Computed values

[HSE06 on r²SCAN geometries] InAs (No. 216), Sn replacing In at the coherent twin interface with (111) twin plane, a rotation twin, charge +1 (remark: not checked against measurements): dopant segregation energy at the site closest to the fault plane, taken from the side of the polar fault with the lower dopant energy, negative values meaning segregation is favored = 0.011 eV, dopant segregation energy at the most favorable site near the fault, taken from the side of the polar fault with the lower dopant energy, negative values meaning segregation is favored = -0.002 eV
[HSE06 on r²SCAN geometries (VASP)] Ge (No. 227), In substituting for Ge at an intrinsic stacking fault (ISF) on (111), charge -1 (remark: not checked against measurements): E_seg at the site nearest the fault plane, negative for binding = -0.034 eV
[PBEsol on r²SCAN geometries] Rh (No. 225), Pd substituting for Rh at an intrinsic stacking fault (ISF) on (111) (remark: not checked against measurements): E_seg at the site nearest the fault plane, negative for binding = -0.025 eV
[PBEsol on r²SCAN geometries] Cu (Fm-3m), Hf on Cu's site at the top of the slip by 1/6[11-2] on (111) (remark: not checked against measurements): E_seg at the site nearest the fault plane, negative for binding = -0.126 eV
[PBEsol on r²SCAN geometries] Ag (No. 225), Cr substituting for Ag at an intrinsic stacking fault (ISF) on (111) (remark: not checked against measurements): E_seg at the site nearest the fault plane, negative for binding = 0.012 eV, segregation energy at the lowest-energy site near the fault (negative = bound) = 0.001 eV
[RPBE on rescaled r²SCAN geometries (VASP)] Ru (No. 225), Ge substituting for Ru at an intrinsic stacking fault (ISF) on (111) (remark: not checked against measurements; the reference site may not be converged): E_seg at the site nearest the fault plane, negative for binding = 0.421 eV, segregation energy at the lowest-energy site near the fault (negative = bound) = -0.051 eV
[PBEsol on rescaled r²SCAN geometries (VASP)] GaAs (No. 216), B substituting for Ga at an intrinsic stacking fault (ISF) on (111), charge 0 (remark: not checked against measurements): E_seg at the site nearest the fault plane, negative for binding = 0.031 eV, segregation energy at the lowest-energy site near the fault (negative = bound) = -0.011 eV
[HSE06 on r²SCAN geometries] ZnO (P63mc), Se on O's site at the prismatic stacking fault on (11-20), with a shift of 1/2[1-101], charge 0 (remark: not checked against measurements): E_seg at the site nearest the fault plane, negative for binding = -0.300 eV
[r²SCAN (VASP)] AlP (No. 216), helium interstitial at an intrinsic-type stacking fault with (111) fault plane, charge 0 (remark: not checked against measurements): defect–fault interaction energy at the energetically preferred fault site, negative if attractive = -0.211 eV
[r²SCAN] ZnTe (No. 216), In replacing Zn at the coherent twin interface with (111) twin plane, a rotation twin, charge +1 (remark: not checked against measurements): dopant segregation energy at the site closest to the fault plane, taken from the side of the polar fault with the lower dopant energy, negative values meaning segregation is favored = -0.013 eV
[r²SCAN (VASP)] SiC (No. 186), B substituting for C at the (0001) single Shockley-type stacking fault, (3,1) in Zhdanov notation,, 4H polytype, Zhdanov numbers counted towards the Si face, charge -1 (remark: not checked against measurements; uncertain by about 0.005 eV from the potential step across the fault): energy change on moving the guest from a bulk cubic site on its lower-energy side of the polar fault to the site nearest the fault plane (negative if bound) = -0.053 eV
[PBEsol on r²SCAN geometries] InN (No. 186), Na interstitial at the (0001) I1 stacking fault, charge +1 (remark: not checked against measurements): minimum segregation energy over sites in the planar fault, for the side of the polar fault on which the defect has the lower energy, negative if bound to the fault = 0.286 eV, dopant segregation energy at the most favorable site near the fault, taken from the side of the polar fault with the lower dopant energy, negative values meaning segregation is favored = 0.002 eV
[RPBE on r²SCAN geometries] Ir (No. 225), Pt substituting for Ir at an intrinsic stacking fault (ISF) on (111) (remark: not checked against measurements): E_seg at the site nearest the fault plane, negative for binding = -0.032 eV
[r²SCAN] Au (Fm-3m), Os on Au's site at the coherent twin boundary on (111) (remark: not checked against measurements): E_seg at the site nearest the fault plane, negative for binding = 0.079 eV, segregation energy at the lowest-energy site near the fault (negative = bound) = 0.051 eV
[PBEsol on r²SCAN geometries] Ta (No. 229), substitutional Te on the Ta site at the maximum of the generalized stacking fault energy (GSFE) curve for 1/2[1-11] slip on the (110) plane (remark: not checked against measurements): E_seg at the site nearest the fault plane, negative for binding = -0.322 eV
[PBEsol on r²SCAN geometries] Zr (P63/mmc), Mg on Zr's site at the I2 stacking fault on (0001) (remark: not checked against measurements): E_seg at the site nearest the fault plane, negative for binding = 0.001 eV, segregation energy at the lowest-energy site near the fault (negative = bound) = -0.070 eV
[HSE06 on r²SCAN geometries] C (Fd-3m), Bi on C's site at the coherent twin boundary on (111), charge 0, with its carrier, as in a heavily doped crystal (remark: not checked against measurements): E_seg at the site nearest the fault plane, negative for binding = -0.494 eV, segregation energy at the lowest-energy site near the fault (negative = bound) = -0.613 eV
[r²SCAN+rVV10 on rescaled rev-vdW-DF2 geometries] Co/Si-terminated CoSi(100) with one Co atom 0.1 Å below the surface replaced by Ag (remark: the same calculation in rev-vdW-DF2 missed its lab check on pure metals; the slab may have a lower magnetic state): impurity segregation energy, E(this site) − E(same site type 4.3 Å deep) = -2.40 eV
[PBEsol on r²SCAN geometries] Mo (No. 229), Au replacing Mo at the coherent twin interface with (112) twin plane (remark: not checked against measurements): E_seg at the site nearest the fault plane, negative for binding = -0.469 eV, segregation energy at the lowest-energy site near the fault (negative = bound) = -0.530 eV
[HSE06 on r²SCAN geometries] GaN (P63mc), P on N's site at the inversion domain boundary of the type IDB* on (10-10), charge 0 (remark: not checked against measurements): E_seg at the site nearest the fault plane, negative for binding = 0.205 eV, segregation energy at the lowest-energy site near the fault (negative = bound) = -0.018 eV
[r²SCAN] W (No. 229), substitutional Sn on the W site at the maximum of the generalized stacking fault energy (GSFE) curve for 1/2[11-1] slip on the (112) plane (remark: not checked against measurements): E_seg at the site nearest the fault plane, negative for binding = -1.126 eV
[rev-vdW-DF2] Si-terminated IrSi(011) with one Ir atom 0.8 Å below the surface replaced by Al, axes b < a < c (remark: this method missed its lab check on pure metals; reference state: a whole plane shifted sideways, so it may depend on the slab's size): impurity segregation energy, E(this site) − E(same site type 3.5 Å deep) = -0.29 eV
[r²SCAN+rVV10 on rescaled rev-vdW-DF2 geometries] Ti in place of one Si atom 3.1 Å below the Ni-terminated δ-Ni2Si(100) surface, axes b < a < c (remark: the same calculation in rev-vdW-DF2 missed its lab check on pure metals): impurity segregation energy, E(this site) − E(same site type 3.5 Å deep) = -0.03 eV
[HSE06 on r²SCAN geometries] GaSb (No. 216), Cd replacing Ga at the coherent twin interface with (111) twin plane, a rotation twin, charge -1 (remark: not checked against measurements): dopant segregation energy at the site closest to the fault plane, taken from the side of the polar fault with the lower dopant energy, negative values meaning segregation is favored = -0.008 eV